In experiments on unstrained Ga0.75In0.25Sb (alloy, F-43m), the band gap is 0.5 eV (polycrystal, 300 K, electrical and optical). With GGA-PBE, we obtain for InGa3Sb4 (Pm) (-1.5% uniaxial strain along [001]) a calculated band gap of 0.00 eV.
Calculations on W$_{3}$Mo$_{5}$N$_{8}$ (P3m1, No. 156) (+3% (0001) biaxial strain) with revTPSS yield a calculated band gap of 0.00 eV.
Calculations on MgMnSe$_{2}$ (P$\bar{4}$m2, No. 115) (1.5 GPa) with r2SCANh yield a highest spin moment of any atom of 4.398 Bohr magnetons.
Calculations on NaLiAg$_{2}$Se$_{2}$ (P4mm, No. 99) with GW (G₀W₀@PBE) yield a calculated band gap of 0.68 eV.
With revPBE, we obtain for Sn$_{2}$HfTiO$_{6}$ (Amm2, No. 38) (+1.2% strain applied along the [001] axis) an effective mass of electrons of 1.02 m_e.
Calculations on In$_{4}$SbAlAs$_{5}$P (Cm, No. 8) with GGA-PBE yield a mean Sb-site bond distance (CN = 4) of 2.816 Å.
With BLYP, we obtain for SrCaCd$_{4}$As$_{4}$ (C2/m, No. 12) (remark: doubtful: the gap is so narrow that the bands may be inverted) an effective mass of electrons of 0.03 m_e.
With HSEsol, we obtain for BaTi2HfO6 (P4/mmm) a calculated band gap of 0.00 eV.